ZrHfO$_4$ (#4), potassium substituting for hafnium (KHf), chemically ordered alloy
functional: r2SCAN
distance from the K atom to its nearest neighbour, O (charge -2): 2.29 Å
displacement of the K atom from the lattice site (charge -2): 0.16 Å